| Compound | Symmetry | System | Functional | Remark | Result |
|---|---|---|---|---|---|
| Sn2GeC | P-4m2, no. 115 | - | r²SCAN | - | a-axis lattice constant 3.933 Å; c-axis length 5.660 Å; D_calc 6.107 g/cc; mean nearest-neighbour (NN) spacing 2.363 Å; minimum first-shell coordination distance d_min of C 2.296 Å; distance from carbon to the furthest atom in its first coordination sphere 2.296 Å |
| ScCu2GaO4 | C2/m | - | r²SCAN | doubtful | orientationally averaged effective hole mass (harmonic average) 3.972 m_e |
| TiCoIrAl | Pmmm, no. 47 | -2% biaxial strain in the (010) plane | GGA-PBE | - | near-Fermi-level density of states (DOS, window half-width ≈ 0.2 eV) 0.656 states/eV per atom; average Fermi velocity 3.215 10⁵ m/s; direction-averaged in-plane stress σ_ip (positive for tension) -7.396 GPa |
| Ba2ScBiO6 | P4/mmm | - | GGA-PBE | - | formation energy from the elements -2.36 eV/atom |
| Pt2Al3 | P-3m1, no. 164 | - | LDA | - | near-Fermi-level density of states (DOS, window half-width ≈ 0.2 eV) 0.173 states/eV per atom |
| PbSe (lead selenide) | - | free-standing 2D crystal | LDA | - | calculated direct gap E_g,dir 1.874 eV |
| K4RuIrO6 | C2, no. 5 | - | SevenNet-l3i5 (machine-learned potential) | - | lowest zone-centre optic mode frequency (negative when imaginary) 52.14 cm⁻¹ |
| In4ScAlN6 | P3m1 | at 10 GPa | PET-OMat-S (machine-learned potential) | - | volume 14.0 A^3/atom |